## interstitial H near the interface of amorphous SiO2 on amorphous InGaZnO4, 1.9 Å into the amorphous InGaZnO4 from interface 2, bonded to 1 O at charge +1, bonded to 1 O at charge -1
HSE06 results
remark: one site in one model; one charge is only metastable; the H stays a proton, with its electrons on the stack's own atoms; this method missed its lab check; includes rebonding
vertical CTL (0 → +1) referenced to the VBM of a-InGaZnO4: 0.84 eV
E_rel (q: 0 → +1, after the vertical transition): 3.52 eV
mass-weighted displacement ΔQ between charge states +1 and 0: 13.4 amu^½ Å